Crystal	Symmetry	Theory	Computed bandgap [eV]
Ca₂ScNbO₆	P4/mmm	PBEsol	1.42